Calculations on Zr6N7 in Cmcm with r²SCAN yield a bulk modulus of 239 GPa.